Computed values

Q: What does SCAN+rVV10 give for a neutral La vacancy in LaZrGe (P4/nmm) (24-atom simulation cell)?
A: The average DOS within approximately ±0.4 eV of the Fermi level is 1.088 states/eV per atom.

Q: What does DFT-PBEsol give for a Nb dopant on a Ta site (site 2 of 3) in Li2Ta3N5 (C2/m) (16.7% Nb doping)?
A: The average DOS within approximately ±0.4 eV of the Fermi level is 0.166 states/eV per atom.

Q: What does DFT-PBEsol give for LaScPd6 (P4/mmm)?
A: The average DOS within approximately ±0.4 eV of the Fermi level is 0.541 states/eV per atom.

Q: What does vdW-DF3-opt1 give for Cl substituting for B in YB6 (Pm-3m) (1 in 24)?
A: The average DOS within approximately ±0.4 eV of the Fermi level is 0.142 states/eV per atom.

Q: What does DFT-HSE06 give for TiV2Si6 (C222)?
A: The average DOS within approximately ±0.4 eV of the Fermi level is 0.255 states/eV per atom.

Task: estimate the rVV10 result for NbW4S10 (Cm).
Answer: average DOS within approximately ±0.4 eV of the Fermi level 0.259 states/eV per atom

Q: What does DFT-PBEsol give for IrSn2 (Fm-3m)?
A: The average DOS within approximately ±0.4 eV of the Fermi level is 0.443 states/eV per atom.

Task: estimate the GFN1-xTB (tight binding) result for a N dopant on a Ge site in ordered Ge0.125Si0.875 (R-3m) (+0.8% (0001) biaxial strain ({111} of the parent cubic lattice), 1 out of 4 replaced).
Answer: average DOS within approximately ±0.4 eV of the Fermi level 0.645 states/eV per atom

Task: estimate the r²SCAN+rVV10 result for Hf substituting for Ti (13-fold site) in Ti4Rh3Co (P4/mmm) (1 in 16).
Answer: average DOS within approximately ±0.4 eV of the Fermi level 0.952 states/eV per atom, spin polarization near EF 12.32 % and max. atomic spin moment ms 1.472 μB

Task: estimate the TM result for a neutral Sb-on-Sc antisite in ScHfSb (P4/nmm) (24-atom cell).
Answer: average DOS within approximately ±0.4 eV of the Fermi level 0.808 states/eV per atom

Task: estimate the DFT-PBEsol result for MgTi2C (R3m).
Answer: average DOS within approximately ±0.4 eV of the Fermi level 0.746 states/eV per atom

Task: estimate the optPBE-vdW result for a Se dopant on a Te site in tin ditelluride (Pa-3) (sublattice concentration 1/16) (remark: doubtful: the average over energy may be far from the value at the Fermi level itself, and can even change the other way).
Answer: average DOS within approximately ±0.4 eV of the Fermi level 0.319 states/eV per atom

Task: estimate the MS-PBEl result for a neutral O interstitial in Au5Ag (Amm2) (36-atom cell).
Answer: average DOS within approximately ±0.4 eV of the Fermi level 0.306 states/eV per atom

Task: estimate the HISS result for a neutral Ca-on-Sr antisite defect in SrCaIr2Si2 (P4mm) (24-atom simulation cell).
Answer: average DOS within approximately ±0.4 eV of the Fermi level 0.374 states/eV per atom

Q: What does DFT-r2SCAN give for Mg substituting for Zn in ZnV2O4 (I41/amd) (1 in 4) (remark: not the ground state; doubtful: the cells may differ in a second way, such as a distortion that only some of them made, so their differences needn't come from the stated change)?
A: The average DOS within approximately ±0.4 eV of the Fermi level is 0.469 states/eV per atom.

Q: What does r²SCAN+SOC give for ZrAuGe2 (P4/mmm)?
A: The average DOS within approximately ±0.4 eV of the Fermi level is 0.411 states/eV per atom.

Task: estimate the DFT-r2SCAN result for a Zn dopant on a Mn site (next to 8 Mn) in D03 trimanganese silicide (sublattice concentration 1/24) (remark: doubtful).
Answer: average DOS within approximately ±0.4 eV of the Fermi level 0.689 states/eV per atom, spin polarization near EF 0.85 %, cell spin magnetic moment 25.66 μB and max. atomic spin moment ms 2.779 μB

Q: What does DFT-r2SCAN give for an Al dopant on a B site in Mg2B (P-3m1) (sublattice concentration 1/18)?
A: The average DOS within approximately ±0.4 eV of the Fermi level is 0.297 states/eV per atom.

Q: What does MS-B86bl give for a neutral Y vacancy in Y3NiAl3Ge2 (P31m) (27-atom cell)?
A: The average DOS within approximately ±0.4 eV of the Fermi level is 0.401 states/eV per atom.

Task: estimate the DFT-r2SCAN result for BaAgAlH6 (F-43m).
Answer: average DOS within approximately ±0.4 eV of the Fermi level 0.041 states/eV per atom

Q: What does r²SCAN+SOC give for Hf substituting for Nb in L12 NbRu3 (Pm-3m) (1 in 8)?
A: The average DOS within approximately ±0.4 eV of the Fermi level is 1.085 states/eV per atom.

Task: estimate the DFT-HSE06 result for a Sn dopant on a Ti site in B11 TiAg (sublattice concentration 1/16).
Answer: average DOS within approximately ±0.4 eV of the Fermi level 0.324 states/eV per atom

Q: What does HSE06+D3(BJ) give for V substituting for Pt in 1T-PtSe2 (P-3m1) (1 in 9)?
A: The average DOS within approximately ±0.4 eV of the Fermi level is 0.114 states/eV per atom, the spin polarization near EF is 4.39 %, the cell spin magnetic moment is 1.99 μB and the max. atomic spin moment ms is 1.841 μB.

Q: What does r²SCAN+D3(BJ) give for a Ta dopant on a Mo site in V2MoSe6 (P-1) (sublattice concentration 1/4)?
A: The average DOS within approximately ±0.4 eV of the Fermi level is 0.449 states/eV per atom.

Task: estimate the DFT-PBEsol result for Ti5W3C4 (R3m).
Answer: average DOS within approximately ±0.4 eV of the Fermi level 0.668 states/eV per atom

Q: What does DFT-r2SCAN give for vanadium diboride (P-3m1)?
A: The average DOS within approximately ±0.4 eV of the Fermi level is 0.374 states/eV per atom.

Q: What does DFT (LDA) give for the neutral Zr self-interstitial in Ca2ZrPd9 (P4/mmm) (24-atom simulation cell) (remark: doubtful: the cell, or its vacuum, may be too small for this result)?
A: The average DOS within approximately ±0.4 eV of the Fermi level is 0.450 states/eV per atom.

Q: What does optPBE-vdW give for In substituting for Ga in V4GaC2 (Cmcm) (1 in 6)?
A: The average DOS within approximately ±0.4 eV of the Fermi level is 0.669 states/eV per atom.

Task: estimate the DFT (LDA) result for PtAuGa2 (P-3m1).
Answer: average DOS within approximately ±0.4 eV of the Fermi level 0.365 states/eV per atom

Task: estimate the DFT-PBEsol result for Rb2NbCl6 (Fm-3m).
Answer: average DOS within approximately ±0.4 eV of the Fermi level 0.769 states/eV per atom

Q: What does MGGAC give for YPtGa2Al4 (P4/mmm)?
A: The average DOS within approximately ±0.4 eV of the Fermi level is 0.209 states/eV per atom.

Task: estimate the MS-B86bl result for a Si dopant on a Se site (site 4 of 4) in 4Ha-niobium(IV) selenide (12.5% Si doping).
Answer: average DOS within approximately ±0.4 eV of the Fermi level 0.611 states/eV per atom